First-principles data

Au$_2$SeTe [Cm, No. 8] by r2SCAN+rVV10 => Au 5d PDOS per atom integrated over occupied states 9.5, centroid of the occupied Au 5d PDOS (E$_{F}$ = 0) -4.18 eV, Te 5s PDOS per atom integrated over occupied states 1.9, centroid of the occupied Te 5s PDOS (E$_{F}$ = 0) -11.76 eV, Te 5p PDOS per atom integrated over occupied states 4.2, centroid of the occupied Te 5p PDOS (E$_{F}$ = 0) -3.50 eV
orthorhombic In$_{2}$Pd$_{5}$La [#71] by r²SCAN => La 5d PDOS per atom integrated over occupied states 2.1, centroid of the occupied La 5d PDOS (E$_{F}$ = 0) -3.05 eV, La 4f PDOS per atom integrated over occupied states 0.2, centroid of the occupied La 4f PDOS (E$_{F}$ = 0) -2.62 eV, Pd 4d PDOS per atom integrated over occupied states 9.3, centroid of the occupied Pd 4d PDOS (E$_{F}$ = 0) -3.01 eV
Y2Pd4GaAl3 [P-4m2] by r²SCAN => Ga 4p PDOS per atom integrated over occupied states 2.3, centroid of the occupied Ga 4p PDOS (E$_{F}$ = 0) -3.03 eV, Al 3p PDOS per atom integrated over occupied states 2.2, centroid of the occupied Al 3p PDOS (E$_{F}$ = 0) -2.86 eV
orthorhombic Li$_{4}$KCsSb$_{2}$ [#25] by r2SCAN+rVV10 => Sb 5p PDOS per atom integrated over occupied states 4.9, occupied Sb 5p band centre relative to the VBM -1.19 eV
CaIr2Ga2 [I4/mmm] by r²SCAN => Ir 5d PDOS per atom integrated over occupied states 8.2, centroid of the occupied Ir 5d PDOS (E$_{F}$ = 0) -2.92 eV, Ga 4s PDOS per atom integrated over occupied states 1.2, centroid of the occupied Ga 4s PDOS (E$_{F}$ = 0) -7.07 eV, Ga 4p PDOS per atom integrated over occupied states 2.2, centroid of the occupied Ga 4p PDOS (E$_{F}$ = 0) -3.89 eV
rhombohedral MoTl$_{2}$KCl$_{6}$ [#166] by r2SCAN+U+rVV10 => K 3p PDOS per atom integrated over occupied states 6.0, occupied K 3p band centre relative to the VBM -12.28 eV, Tl 6s PDOS per atom integrated over occupied states 1.9, occupied Tl 6s band centre relative to the VBM -3.35 eV, Tl 6p PDOS per atom integrated over occupied states 0.7, Mo 4d PDOS per atom integrated over occupied states 4.5
SmMn4Co8 [I4/mmm] by r²SCAN => Sm 5d PDOS per atom integrated over occupied states 2.5, centroid of the occupied Sm 5d PDOS (E$_{F}$ = 0) -2.47 eV, Mn 3d PDOS per atom integrated over occupied states 5.8, centroid of the occupied Mn 3d PDOS (E$_{F}$ = 0) -2.07 eV, Co 3d PDOS per atom integrated over occupied states 7.7, centroid of the occupied Co 3d PDOS (E$_{F}$ = 0) -2.50 eV
orthorhombic Cd$_{3}$HgAs$_{2}$Br$_{2}$ [#51] by r2SCAN+rVV10 => Hg 5d PDOS per atom integrated over occupied states 9.9, occupied Hg 5d band centre relative to the VBM -6.16 eV, Cd 4d PDOS per atom integrated over occupied states 10, occupied Cd 4d band centre relative to the VBM -8.02 eV, As 4s PDOS per atom integrated over occupied states 1.8, occupied As 4s band centre relative to the VBM -10.00 eV
trigonal CuPdSb$_{2}$ [#164] by r²SCAN => Sb 5p PDOS per atom integrated over occupied states 3.4, centroid of the occupied Sb 5p PDOS (E$_{F}$ = 0) -3.50 eV
monoclinic MoCuBa$_{2}$O$_{6}$ [#5] by r2SCAN+U => O 2p PDOS per atom integrated over occupied states 5.1, occupied O 2p band centre relative to the VBM -2.40 eV
tetragonal Bi$_{3}$SnAg$_{4}$Ba$_{2}$ [#115] by r2SCAN+rVV10 => Ba 5p PDOS per atom integrated over occupied states 6.0, centroid of the occupied Ba 5p PDOS (E$_{F}$ = 0) -13.88 eV, Ag 4d PDOS per atom integrated over occupied states 9.8, centroid of the occupied Ag 4d PDOS (E$_{F}$ = 0) -4.87 eV, Sn 5s PDOS per atom integrated over occupied states 1.7, centroid of the occupied Sn 5s PDOS (E$_{F}$ = 0) -6.97 eV
triclinic AlLaO$_{3}$ [#2] by r²SCAN => La 5d PDOS per atom integrated over occupied states 1.1, occupied La 5d band centre relative to the VBM -2.09 eV, La 4f PDOS per atom integrated over occupied states 0.2, occupied La 4f band centre relative to the VBM -1.16 eV, Al 3p PDOS per atom integrated over occupied states 0.7, occupied Al 3p band centre relative to the VBM -2.71 eV
monoclinic Zn$_{3}$AuSc$_{6}$ [#11] by r²SCAN => Sc 3d PDOS per atom integrated over occupied states 2.0, centroid of the occupied Sc 3d PDOS (E$_{F}$ = 0) -1.37 eV, Au 5d PDOS per atom integrated over occupied states 9.5, centroid of the occupied Au 5d PDOS (E$_{F}$ = 0) -5.32 eV, Zn 3d PDOS per atom integrated over occupied states 9.9, centroid of the occupied Zn 3d PDOS (E$_{F}$ = 0) -7.18 eV
rhombohedral Bi$_{3}$SnY$_{8}$Te$_{4}$ [#166] by r2SCAN+rVV10 => Y 4d PDOS per atom integrated over occupied states 2.1, Sn 5s PDOS per atom integrated over occupied states 1.4, centroid of the occupied Sn 5s PDOS (E$_{F}$ = 0) -7.73 eV, Sn 5p PDOS per atom integrated over occupied states 3.3, centroid of the occupied Sn 5p PDOS (E$_{F}$ = 0) -2.02 eV, Bi 6s PDOS per atom integrated over occupied states 1.6
rhombohedral Mo$_{2}$BaRb$_{2}$O$_{8}$ [#166] by r²SCAN => Rb 4p PDOS per atom integrated over occupied states 6.0, occupied Rb 4p band centre relative to the VBM -7.87 eV, Ba 5p PDOS per atom integrated over occupied states 6.0, occupied Ba 5p band centre relative to the VBM -9.86 eV, Mo 4d PDOS per atom integrated over occupied states 3.5, occupied Mo 4d band centre relative to the VBM -3.00 eV
triclinic C$_{16}$H$_{11}$MnN$_{4}$O$_{3}$ [#2] by r2SCAN+rVV10 => Mn 3d PDOS per atom integrated over occupied states 5.9, occupied Mn 3d band centre relative to the VBM -2.28 eV, C 2p PDOS per atom integrated over occupied states 2.6, occupied C 2p band centre relative to the VBM -5.54 eV, O 2p PDOS per atom integrated over occupied states 4.4, occupied O 2p band centre relative to the VBM -6.69 eV
Ba2Pd4Sn3 [Cmce] by r²SCAN => Sn 5p PDOS per atom integrated over occupied states 2.9, centroid of the occupied Sn 5p PDOS (E$_{F}$ = 0) -2.63 eV
orthorhombic Ag$_{2}$La$_{5}$C$_{2}$ [#55] by r²SCAN => La 5d PDOS per atom integrated over occupied states 2.1, centroid of the occupied La 5d PDOS (E$_{F}$ = 0) -1.52 eV, La 4f PDOS per atom integrated over occupied states 0.1, centroid of the occupied La 4f PDOS (E$_{F}$ = 0) -1.56 eV, Ag 4d PDOS per atom integrated over occupied states 9.7, centroid of the occupied Ag 4d PDOS (E$_{F}$ = 0) -5.03 eV
orthorhombic Ga$_{2}$Co$_{3}$Ge$_{2}$ [#71] by r²SCAN => Ge 4s PDOS per atom integrated over occupied states 1.3, centroid of the occupied Ge 4s PDOS (E$_{F}$ = 0) -9.66 eV, Ge 4p PDOS per atom integrated over occupied states 2.8, centroid of the occupied Ge 4p PDOS (E$_{F}$ = 0) -4.68 eV
monoclinic Ir$_{2}$MgY$_{2}$ [#15] by r²SCAN => Y 4d PDOS per atom integrated over occupied states 2.1, centroid of the occupied Y 4d PDOS (E$_{F}$ = 0) -2.52 eV, Ir 5d PDOS per atom integrated over occupied states 8.2, centroid of the occupied Ir 5d PDOS (E$_{F}$ = 0) -2.63 eV
Rb2H2Cl3F [Fmm2] by r²SCAN => F 2p PDOS per atom integrated over occupied states 5.6, occupied F 2p band centre relative to the VBM -4.07 eV
tetragonal Pd$_{4}$Y$_{3}$Ca [#123] by r²SCAN => Y 4d PDOS per atom integrated over occupied states 2.0, centroid of the occupied Y 4d PDOS (E$_{F}$ = 0) -2.41 eV, Pd 4d PDOS per atom integrated over occupied states 9.4, centroid of the occupied Pd 4d PDOS (E$_{F}$ = 0) -3.30 eV
rhombohedral Dy$_{3}$CeRb$_{4}$S$_{8}$ [#166] by r2SCAN+rVV10 => Rb 4p PDOS per atom integrated over occupied states 6.0, occupied Rb 4p band centre relative to the VBM -12.05 eV, Ce 5d PDOS per atom integrated over occupied states 1.8, Ce 4f PDOS per atom integrated over occupied states 1.2, occupied Ce 4f band centre relative to the VBM -0.32 eV, Dy 5d PDOS per atom integrated over occupied states 1.8
LuScIn [P63/mmc] by r²SCAN => Lu 5d PDOS per atom integrated over occupied states 2.1, centroid of the occupied Lu 5d PDOS (E$_{F}$ = 0) -1.72 eV, Lu 4f PDOS per atom integrated over occupied states 14, centroid of the occupied Lu 4f PDOS (E$_{F}$ = 0) -5.16 eV, Sc 3d PDOS per atom integrated over occupied states 1.8, centroid of the occupied Sc 3d PDOS (E$_{F}$ = 0) -1.38 eV